Sr-Ba-Al compound Sr2BaAl in No. 99 by MS1 -> ΔEf -0.06 eV per atom
Pt5S3Se5Te2 in No. 156, at p = 4 GPa by rVV10 -> lowest optical-branch frequency at the BZ center (negative for an imaginary mode) 26.31 cm-1
Mo-Pt-Ni compound Mo2PtNi in No. 25 by PBEsol+DMFT -> calculated bandgap 0.00 eV
Hf-Mo-Pt compound Hf2Mo3Pt in No. 166 by HSEsol -> calculated bandgap 0.00 eV
NaMg2InSe4 in I-42m by PBEsol -> cell volume per atom 28.1 Å³ per atom
KRbMg2P2 (potassium rubidium magnesium phosphide) in No. 99 by PBEsol (remark: without LO-TO splitting) -> highest phonon wavenumber at q = 0 (without LO–TO splitting) 338 cm-1
GeSi7 in No. 115, +4.5% (001) biaxial strain by r²SCAN -> calculated bandgap 0.00 eV
NiMoO3 (nickel molybdenum oxide) in No. 148 by HSE06 -> cell volume per atom 10.2 Å³ per atom
Cs2AuI (cesium gold iodide) in No. 166 by PBEsol -> static dielectric constant ε0 6.0
Sr5S4Se in C2/m by r²SCAN -> cell volume per atom 28.2 Å³ per atom
MoAl2SrBa2O9 in No. 164 by r²SCAN+D3(BJ)-ATM -> mean electronic dielectric constant ε∞ 4.677, orientationally averaged refractive index in the long-wavelength limit 2.163
Cd-Cu compound Cd3Cu in No. 123 by r²SCAN -> density 8.913 g cm⁻³, average nearest-neighbor distance 2.833 angstrom, lattice constant a 3.072 angstrom, c 7.910 angstrom, average distance from the Cd site to its 12 nearest neighbors 3.031 angstrom
ZrHfN2O in No. 107 by PBEsol -> cell volume per atom 17.3 Å³ per atom
Mg2ZnO3 in P4/nmm, +3% uniaxial strain along [100] by rigid-ion Morse (force field) -> cell volume per atom 9.5 Å³ per atom
BaZrAsPO8 in Cm, -2.4% biaxial strain in the (001) plane by r²SCAN (remark: without LO-TO splitting) -> highest phonon wavenumber at q = 0 (without LO–TO splitting) 1151 cm-1
Zn2SnGeN4 in Pc by TM (remark: doubtful: it includes the strain energy of another functional's geometry) -> alloy formation enthalpy from the Pna21 parent compounds ZnGeN2 and ZnSnN2 4.518 meV per atom
Sn2La4Ca2ON in No. 139 by HSE06 -> density of states within about 0.2 eV of the Fermi energy 0.512 states/eV per atom
AuCs4HCl2 in No. 10, [010] axis strained uniaxially by +1% by PBEsol -> lowest optical-branch frequency at the BZ center (negative for an imaginary mode) 23.92 cm-1
CuPN2 in No. 122, uniaxial [001] strain of -3.6%, laterally clamped by HSE06+BSE -> refractive index n at 589 nm with electron-hole interaction 2.430
In3GaAs2PSb in No. 6 by HSE06 -> ΔEf -0.27 eV per atom
Ag2HgSiS4 in No. 121 by r²SCAN (remark: without LO-TO splitting) -> highest phonon wavenumber at q = 0 (without LO–TO splitting) 504 cm-1
Au2GeTe3 in No. 36 by LDA -> density of states within about 0.4 eV of the Fermi energy 0.349 states/eV per atom
HfBa2S2Te2 in No. 139 by Hartree-Fock -> calculated bandgap 6.12 eV
Cd2Pb4Se3Te3 in No. 8 by HSE06 -> calculated bandgap 0.83 eV
Nb-Pt compound Nb2Pt in No. 140, keeping the Nb2Co lattice by PBEsol -> electrical resistivity at 300 K 51.7 micro-ohm cm
NbTiCSi in No. 25 by PET-MAD-S 1.6 (machine-learned potential) (remark: without LO-TO splitting) -> highest phonon wavenumber at q = 0 (without LO–TO splitting) 732 cm-1
Ca2LaBiO6 in C2/m, on the lattice of Ca2LaNbO6 by r²SCAN (remark: without LO-TO splitting) -> highest phonon wavenumber at q = 0 (without LO–TO splitting) 693 cm-1
TlGeSbCl6 in No. 149, keeping the TlGeSbBr6 lattice by PBEsol -> lowest optical-branch frequency at the BZ center (negative for an imaginary mode) -112.4 cm-1, mean electronic dielectric constant ε∞ 3.822, orientationally averaged refractive index in the long-wavelength limit 1.955
Rh4NiPtAl6 in I4/mmm by SevenNet-0 (machine-learned potential) -> modulus of rigidity (Hill average) 30.39 GPa, Young's modulus (Voigt–Reuss–Hill average) 86.51 GPa, maximum zone-centre phonon frequency ω_max of the modelled cell 340.3 cm-1, alloy formation enthalpy from the P4/mmm parent compounds Rh2NiAl3 and Rh2PtAl3 -8.650 meV per atom, Poisson's ratio (Voigt–Reuss–Hill average) 0.423, longitudinal sound velocity vl (polycrystalline) 5.205 km/s
SrPdBr6 (strontium palladium bromide) in No. 148 by PET-MAD-S 1.6+D3(BJ) (machine-learned potential) -> ΔEf -1.24 eV per atom
AlNbO4 (aluminum niobium oxide) in No. 119, relaxed from the Imm2 structure by HSE06 -> calculated bandgap 3.07 eV
Pt7Au in Fm-3m by HSE06 (remark: doubtful: it includes the strain energy of another functional's geometry) -> ΔEf 0.01 eV per atom